According to GGA-PBEsol, the (11-20) surface of BaPtSb (space group P-6m2) (4.5 Å film) has a surface energy of 0.7 J/m^2.

According to PBE+D4, SrCu2Ga(11-20) (space group R-3m) (film thickness 8.4 Å) (remark: doubtful: it includes the strain energy of another functional's geometry) has a surface energy of 1.1 J/m^2.

At the GGA-PBE level, W3Ge2Si4(010) (space group C2/m) (film thickness 4.6 Å) shows a calculated band gap of 0.0 eV.

At the PBE+D3(BJ) level, a neutral H_i center in Al6P5N (space group P31m) (vs. pure elements, 36 atoms/cell) (remark: doubtful: it includes the strain energy of another functional's geometry) shows an E_form of 1.6 eV.

At the revPBE+D3(BJ) level, In4Te2SeS (space group Pm) shows a hole effective mass (harmonic mean over directions) of 0.174 m0.

According to GGA-PBE, a slab model of the (100) surface of ordered PtGe0.5Si0.5 (~7 Å slab cut parallel to {110} of the tetragonal parent structure, with Ta occupying the outermost Ge sites) has a calculated band gap of 0.0 eV.

According to HSE, a nanosheet of SnSb2Te4 (space group R-3m) (N = 2 layers) has a CBM depth below vacuum of 4.3 eV.

According to GGA-PBE, a neutral Va_N center in sinoite (disilicon dinitride oxide) (calculated in a cell of 30 atoms) has a M_tot per cell of 1 μB and a largest single-site spin moment (m_max) of 0.422 μB.